Calculated properties

Compound; Symmetry; Theory; Result; experiment
Ge2TeI2; R-3m, #166; rev-vdW-DF2; "density ρ 5.43 g/cm^3; ΔE vs. competing phases 23 meV/atom"; -
GeSi; P63mc, #186; DD-r2SCANH with spin-orbit coupling; calculated bandgap energy 0.99 eV; Si0.5Ge0.5 (alloy, amorphous): optical gap 1.43 eV (film, hydrogenated a-Si,Ge:H, about 50 at.% Ge, magnetron sputtered, Tauc plot)
Nb4Mo2ZnSn; Pmmm, #47; DFT (r2SCAN); "density ρ 9.03 g/cm^3; ΔE vs. competing phases 130 meV/atom; E_coh per atom 5.27 eV per atom; density of states at the Fermi level 0.95 per eV per atom"; -
Nb6AlTe; Pm-3, #200; DFT (r2SCAN); heat of formation -0.27 eV per atom; -
InGa2Se3; Cm; DFT (r2SCAN); larger of the average electron and hole effective masses 0.49 m0; -
SbBO4; I-4; hybrid DFT (HSE06); calculated bandgap energy 4.69 eV; -
HoCuAgIn; F-43m, #216; DFT (r2SCAN); V/N 19.2 Å^3/atom; -
RhTe6Br3; R-3c; r2SCAN+D4; magnitude of the exchange splitting of the valence band edge 0.00 eV; -
KAgCl2; Pmn21, #31; r2SCAN, of the electrons alone, at long wavelengths; "real part of the refractive index 1.738; birefringence δ 0.059"; -
NaLiO2; P63/mmc, #194; DFT (r2SCAN); heat of formation -1.39 eV per atom; -
MgRhAl2; P42/mnm, #136; DFT (PBE); V/N 18.0 Å^3/atom; -
KBaSb; P-62m, #189; hybrid DFT (HSE06); magnetic moment 0.00 μ_B/atom; -